{"compound": "a 2-atom Sn cluster on α-cristobalite SiO2(101) with 4.9 F per nm²", "system": "lowest heaped or upright form", "method": "r2SCAN+rVV10", "shortest Sn-Sn distance in the cluster [angstrom]": 2.75, "shortest bond length to surface F [angstrom]": 3.51, "net Bader charge of the cluster [e]": 0.08, "Hirshfeld net spin population N↑ − N↓ of the cluster [Bohr magnetons]": 1.9, "adhesion energy relative to the free cluster frozen in its supported geometry (positive = bound) [eV]": 0.28}
{"compound": "wurtzite InN", "system": "O interstitial defect", "method": "HSE06 hybrid DFT", "remark": "a lower state may be missing; a further charge may be stable; this method missed its lab check", "q_min (lowest stable charge state) [e]": 0.00}